{"formula": "ScMg11Cd", "sg": "C2/m, monoclinic", "xc": "r²SCAN", "formation energy [eV per atom]": 0.01}
{"formula": "Rh7Ga", "sg": "Fm-3m, cubic", "xc": "r²SCAN", "formation energy of the most stable exchange antisite pair [eV]": 0.50}
{"formula": "Pd5Se", "sg": "C2/m, monoclinic", "xc": "r²SCAN", "volume per atom [A^3/atom]": 15.4}
{"formula": "(3 1 0) Ag2SnSe2S surface", "sg": "Cmc2_1, orthorhombic", "case": "slab: large", "xc": "r²SCAN+rVV10", "hydrogen adsorption energy E_ads using this trial's XC functional [eV]": 0.32}
{"formula": "Ti4CN", "sg": "Imma, orthorhombic", "xc": "PBEsol", "shear modulus of elasticity [GPa]": 52, "modulus of elasticity [GPa]": 140}
{"formula": "Fe3SnGe2", "sg": "P6/mmm", "xc": "r²SCAN", "net spin moment [μB per atom]": 0.00}
{"formula": "Mg2CdSeS2", "sg": "Cmc2_1, orthorhombic", "case": "Li-on-Cd substitution", "xc": "r²SCAN+rVV10, against HSE06's band edges", "acceptor level above the VBM [eV]": 1.13, "deepest defect energy level (above the VBM or below the CBM, whichever is closer) [eV]": 1.13}
{"formula": "(10-10) Zr5Ge3B surface", "sg": "P6_3/mcm, hexagonal", "xc": "r²SCAN", "work function Φ [eV]": 4.37}
{"formula": "Fe2(C2O4)(HPO4)2·2H2O", "sg": "P-1, triclinic", "xc": "r²SCAN+U+rVV10", "density ρ [g cm⁻³]": 2.70, "energy above the convex hull of competing phases [meV/atom]": 31}
{"formula": "Li5MgPb3", "sg": "P3m1, trigonal", "xc": "r²SCAN", "density ρ [g cm⁻³]": 5.89, "energy above the convex hull of competing phases [meV/atom]": 44, "cohesive energy per atom [eV per atom]": 2.31, "electronic DOS g(E_F) [per eV per atom]": 0.25}
{"formula": "NiAsO3", "sg": "P-31m, trigonal", "xc": "r²SCAN+U+rVV10", "formation energy [eV per atom]": -1.28}
{"formula": "BaGa(BO3)F2", "sg": "P6_3/m, hexagonal", "xc": "HSE06", "calculated energy band gap [eV]": 7.17}
{"formula": "LaZr2N2", "sg": "Immm, orthorhombic", "case": "neutral N vacancy", "xc": "r²SCAN", "change in net spin moment caused by a single vacancy [Bohr magnetons]": 0.61}
{"formula": "In3AlN4", "sg": "Pmn2_1, orthorhombic", "xc": "r²SCAN", "hydrogenic donor ionization energy E_D [meV]": 13.5, "orbit radius of a donor electron in the hydrogenic model [angstrom]": 46.8, "ε_static (point-charge screening)": 11.4}
{"formula": "Zr3NbC4", "sg": "C2/m", "xc": "r²SCAN", "bulk modulus B_0 [GPa]": 251}
{"formula": "PbPt7(SO4)8", "sg": "P-1", "case": "(10-1) surface", "xc": "r²SCAN", "remark": "perhaps lowered by a distortion", "surface formation energy [J/m2]": 0.61}
{"formula": "chalcopyrite silver gallium diselenide", "xc": "r²SCAN+rVV10", "density ρ [g cm⁻³]": 5.69, "cohesive energy per atom [eV per atom]": 3.42, "measured": "density = 5.84 g/cm³ (chalcopyrite, X-ray), cohesive energy = 3.651 eV per atom (mass spectrometry)"}
{"formula": "(1 1 0) Cu2BeSnTe4 surface", "sg": "I-4, tetragonal", "xc": "the study of adsorption in HSE06+D4 (starting from r²SCAN's structures)", "adsorption energy E_ads of CO calculated using HSE06 with the D4 dispersion correction [eV]": -0.75}
{"formula": "Cu3Te2", "sg": "P4mm", "case": "(102) surface", "xc": "r²SCAN", "surface formation energy [J/m2]": 0.27}
{"formula": "BaC2O2N2", "sg": "R-3c", "xc": "r²SCAN+rVV10", "volume per atom [A^3/atom]": 13.7}
{"formula": "M'-thulium tantalate", "xc": "r²SCAN+rVV10", "volume per atom [A^3/atom]": 11.7}
{"formula": "Na3GdI6", "sg": "P2_1/c, monoclinic", "xc": "r²SCAN+rVV10", "formation energy [eV per atom]": -1.50}
{"formula": "Ag2GaBS4", "sg": "I-4, tetragonal", "xc": "r²SCAN+rVV10", "shear modulus of elasticity [GPa]": 17, "modulus of elasticity [GPa]": 48}
{"formula": "In4SbTe3", "sg": "I4/mmm, tetragonal", "xc": "r²SCAN+rVV10", "density ρ [g cm⁻³]": 6.89, "energy above the convex hull of competing phases [meV/atom]": 42, "cohesive energy per atom [eV per atom]": 2.95, "electronic DOS g(E_F) [per eV per atom]": 0.33}
{"formula": "(11-22) ScRuAl surface", "sg": "P-6m2, hexagonal", "xc": "r²SCAN", "surface formation energy [J/m2]": 1.45}
{"formula": "cubic lanthanum gallate", "xc": "r²SCAN", "net spin moment [μB per atom]": 0.00}
{"formula": "PbCd7Be8O16", "sg": "I-4, tetragonal", "xc": "r²SCANh", "formation energy [eV per atom]": -1.98}
{"formula": "Sr2IrTaO6", "sg": "C2/m", "xc": "r²SCAN", "density ρ [g cm⁻³]": 8.48, "energy above the convex hull of competing phases [meV/atom]": 11, "cohesive energy per atom [eV per atom]": 6.25}
{"formula": "(3 1 1) Zr5N2 surface", "sg": "C2/c, monoclinic", "xc": "PBEsol", "surface formation energy [J/m2]": 2.22}
{"formula": "(1 1 -3) Sr2GdMoO6 surface", "sg": "P2_1/c, monoclinic", "xc": "r²SCAN", "ionization potential (IP) [eV]": 3.34}
{"formula": "(2 0 1) Y3Ni19B10 surface", "sg": "C2/m, monoclinic", "case": "spin polarisation off", "xc": "r²SCAN", "surface formation energy [J/m2]": 2.36}
{"formula": "Zn32PoO16S15", "sg": "I-4, tetragonal", "xc": "r²SCANh", "formation energy [eV per atom]": -1.24}